Calculated properties

* Li2MnO3 [C2/m, No. 12], temperature: 300: Boltzmann equation in PET-OMat, on a structure that the potential relaxed and DFT didn't proportion of lattice thermal conductivity due to interband phonon tunnelling at room temperature (Boltzmann transport, machine-learned interatomic potential) 10.00 %, four-phonon scattering fraction for heat-carrying phonons at room temperature (BTE, MLIP) 15.0 %, MLIP-BTE mean free path Λ_50 at 50% thermal conductivity accumulation at room temperature 18.9 nm, κ_lat (a axis, 300 K, MLIP-BTE) 8.22 W/(m·K), MLIP-based phonon thermal conductivity in the b direction at room temperature from Boltzmann transport theory 7.43 W/(m·K), lattice thermal conductivity along the c axis at room temperature (BTE, MLIP) 5.24 W/(m·K)
* HfZrCl8 [C2]: r2SCAN mass density 3.45 g/cm³, decomposition energy (negative if stable) 44 meV atom⁻¹, cohesion energy 4.31 eV per atom
* Ag2ZnI4 [Fd-3m]: r2SCAN+rVV10 heat of formation -0.40 eV per atom
* CuNiO2 [I41/amd]: HSEsol calculated band gap E_g 2.34 eV [experiment: CuNiO2 (phase not stated): band gap = 2.4 eV (sol-gel film on p-Si)]
* B2O5Si [C2, No. 5]: r2SCAN compression modulus 119 GPa
* BeO7Si2Sr2 [P-421m, No. 113]: r2SCAN shear modulus μ 63 GPa, Young modulus 160 GPa
* Ba2NiMoO6 [Fm-3m], temperature: 300, grain: 50: Boltzmann equation in PET-OMat, on a structure that the potential relaxed and DFT didn't κ_l,avg (grain size 50 nm, 300 K, MLIP-BTE) 3.55 W/(m·K)
* aluminum antimonide [P63mc, No. 186]: strained cells' levels (r2SCAN, without spin-orbit coupling) electron DP constant 3.1 eV
* O8Sb2Te [P21/c, No. 14]: HSE06 volume per atom 11.4 A^3/atom
* As2HfLi2 [P-3m1, No. 164], (0001)-oriented surface: r2SCAN+rVV10 work function 2.49 eV
* B8Ir6Ta7 [P6/m, No. 175]: r2SCAN heat of formation -0.71 eV per atom
* LiO3Sc2 [P63/mmc, No. 194]: r2SCAN mass density 3.78 g/cm³, decomposition energy (negative if stable) 159 meV atom⁻¹, cohesion energy 6.10 eV per atom, DOS at E_F 0.19 per eV per atom
* Co6GaW [Fm-3m, No. 225]: r2SCAN, with independent particles extinction coefficient k of the film at 193 nm 2.09, n_film(193 nm) 1.50, film thickness required to reach an optical density of 3 at 193 nm 52 nm
* MnS2Zn [P-4m2, No. 115], temperature: 300: Boltzmann equation in r2SCAN+rVV10 (remark: without scattering by spins) average κ_lat (r2SCAN+vdW, 300 K) 20.5 W/(m·K), minimum principal component of κ_ph(300 K) from the BTE at the r²SCAN level 19.11 W/(m·K), max-to-min anisotropy ratio of the phonon thermal conductivity at room temperature from r²SCAN BTE calculations 1.11
* CaC7 [Cmmm]: r2SCAN heat of formation -0.05 eV per atom
* BeHgTe2 [Pmc21, No. 26]: r2SCAN+rVV10 heat of formation -0.28 eV per atom
* AlB2O6Sc [R-3, No. 148]: r2SCAN shear modulus μ 112 GPa, Young modulus 284 GPa
* Ag4NiCo2MnO8 [P312]: r2SCAN+U shear modulus μ 51 GPa, Young modulus 138 GPa
* Sm6Ni15As10 [P63/m]: r2SCAN+rVV10 volume per atom 15.4 A^3/atom
* GeRh3Sn2 [P-62m, No. 189]: r2SCAN heat of formation -0.45 eV per atom
* Al3As4CuSeSi [P1, No. 1]: r2SCAN mass density 4.18 g/cm³, decomposition energy (negative if stable) 20 meV atom⁻¹, cohesion energy 3.81 eV per atom
* Cu2Li4S8TaV [P-4m2, No. 115], temperature: 300: Boltzmann equation in r2SCAN orientation-averaged phonon thermal conductivity at room temperature from r²SCAN Boltzmann transport calculations 4.19 W/(m·K), smallest principal value of the lattice thermal conductivity tensor at room temperature calculated with the r²SCAN functional 2.45 W/(m·K), ratio of the largest to the smallest principal lattice thermal conductivity at room temperature calculated with r2SCAN 3.1, average frequency-normalised phonon broadening at room temperature at the r2SCAN level 4.3 %, Wigner coherence term as a fraction of the total lattice thermal conductivity at room temperature (r2SCAN, Boltzmann transport) 3.31 %
* Au2CdPd3 [P4/nmm, No. 129]: r2SCAN bulk resistivity at room temperature 5.1 micro-ohm cm
* Au3CuSi2Te8Zn2 [P-4, No. 81], temperature: 300: r2SCAN directionally averaged lattice thermal conductivity κ_l at room temperature for a monoisotopic composition (Peierls–Boltzmann equation, r2SCAN) 0.35 W/(m·K), four-phonon scattering fraction for heat-carrying modes at room temperature from the Boltzmann transport equation with r2SCAN 23.7 %, Λ at κ_cum/κ_L = 0.5 (r2SCAN phonon BTE, 300 K) 4.1 nm
* Mg3CdSe4 [P-43m]: r2SCAN+rVV10 volume per atom 26.6 A^3/atom
* ErGaO3 [Pnma]: r2SCAN Fröhlich α_e 1.71, large-polaron binding energy E_p (electrons) 125.1 meV, electron large-polaron effective mass 0.594 mₑ, dimensionless Fröhlich parameter α (holes) 4.25, hole Fröhlich polaron binding energy E_pol 326.3 meV, average energy of the polar LO modes 72 meV
* K2MgO7V2 [P-421m, No. 113], temperature: 300: Boltzmann equation in the hybrid HSE06 κ_l,avg (HSE06, T = 300 K) 1.18 W/(m·K), lowest principal lattice thermal conductivity (LTC) at room temperature from an HSE06 phonon BTE calculation 0.58 W/(m·K), max/min LTC anisotropy at room temperature (DFT-HSE06 + BTE) 2.57, HSE06 mean relative line width of the phonon modes at room temperature from the Peierls-Boltzmann equation 5.98 %, wave-like tunneling fraction of κ_L at room temperature from the Boltzmann transport equation with HSE06 39.61 %
* tetragonal lead titanate: r2SCAN+U compression modulus 71 GPa [experiment: bulk modulus = 81.56 GPa]
* Mg7YZr2 [P-6m2, No. 187]: r2SCAN shear modulus μ 22 GPa, Young modulus 57 GPa
* Mg3N7Zr4 [Cmmm, No. 65], wavelength: 1064, thickness: 10: PBEsol, for the best-conducting or the mean polarisation ħω_p of the lowest plasmon (most conductive polarisation or polarisation average) 1.30 eV
* BCu2GaS4 [Pna21, No. 33]: HSE06 calculated band gap E_g 2.61 eV
* bismuth vanadate [Pnc2, No. 30]: r2SCAN calculated band gap E_g 2.54 eV